Simulation summary

GaIr$_3$V$_2$ (P4/mmm); DFT (LDA) (remark: doubtful: it includes the strain energy of another functional's geometry); energy of formation -0.48 eV per atom
Cd2SnS2Te (P3m1); DFT (LDA); energy of formation -0.44 eV per atom
ZnCa$_2$Te$_3$ (P6$_3$22); r2SCAN+SOC; energy of formation -1.24 eV per atom
Al$_3$Ga$_3$P$_4$Sb$_2$ (Pmm2); rSCAN (remark: doubtful: it includes the strain energy of another functional's geometry); energy of formation -0.46 eV per atom